[r2SCAN+rVV10] tetragonal ZrH₂(101)/Mn5Si3-type Y₅Si₃(101̄0): ideal work of separation = 2.17 J m-2, shortest distance across the interface = 2.11 angstrom, work function of the film minus that of the substrate = -0.484 eV